According to PBE0@PBE, ordered W0.5Mo0.5O3 in #6 (+3.6% (001) biaxial strain) has a calculated E_gap of 4.17 eV.